DFT results

Ba2CrO4 in P21/c; r2SCAN+U; C44 32.8 GPa; C55 22.6 GPa; C66 35.5 GPa; C15 -18.8 GPa; C25 -5.2 GPa; C35 0.1 GPa
orthorhombic Ca1 Ni1 O9 P2 Sn1 in Pnma; r2SCAN+U; C44 28.3 GPa; C55 43.2 GPa; C66 57.3 GPa
trigonal Al2 Mg1 Pd2 Zr1 in P3̄m1; r2SCAN meta-GGA; C11 220 GPa; C12 107 GPa; C13 72.2 GPa; C33 158 GPa; C44 37.9 GPa; C14 -5.6 GPa
CsH in Cmcm; r2SCAN+rVV10 (remark: elastically unstable); C44 11.4 GPa; C55 11.4 GPa; C66 -0.8 GPa
rhombohedral Ba3 Gd4 O9 in R3; r2SCAN meta-GGA; C11 178 GPa; C12 86.5 GPa; C13 58.5 GPa; C33 184 GPa; C44 34.2 GPa; C14 -1.9 GPa
tetragonal Co1 Ti2 in I4/mmm; r2SCAN meta-GGA; C11 264 GPa; C12 64.7 GPa; C13 93.1 GPa; C33 217 GPa; C44 84.7 GPa; C66 64.6 GPa
triclinic C₆H₁₂O₁₄P₂Zn in P1̄; r2SCAN+rVV10; C45 -3.8 GPa; C46 -2.4 GPa; C56 5.4 GPa
orthorhombic Co1 Fe2 Si1 in Immm; r2SCAN meta-GGA; C11 257 GPa; C12 163 GPa; C13 161 GPa; C22 368 GPa; C23 69.8 GPa; C33 332 GPa
rhombohedral Ga2 Hf1 Mg1 O6 in R3; r2SCAN meta-GGA; C15 -4.9 GPa
monoclinic P1 Sc3 Se2 in C2/m; r2SCAN meta-GGA; C11 164 GPa; C12 47.2 GPa; C13 58.1 GPa; C22 165 GPa; C23 59.5 GPa; C33 151 GPa
orthorhombic Ir1 Sc1 Zr2 in Immm; r2SCAN meta-GGA; C44 55.1 GPa; C55 86.0 GPa; C66 45.6 GPa
FePtO4 in Cmmm; r2SCAN+U; C44 92.5 GPa; C55 93.4 GPa; C66 23.0 GPa